## Al(C$_6$H$_{13}$NO$_4$)(OH)(H$_2$O)$_4$²⁺ (aq), octahedral, singlet, ligand bound by 1 carboxyl O, protonated at alcohol O ×2 and amine N; ligand, in any protonation state: bicinate
ωB97M-V/SMD//B3LYP-D4 with no outer waters results
Wiberg bond index between Al and the carboxyl O of the ligand: 0.41
Wiberg bond index (WBI) between Al and the hydroxo ligand: 0.59
lowest Al–O(H2O) WBI: 0.33
largest Wiberg index between aluminum and any aqua ligand: 0.35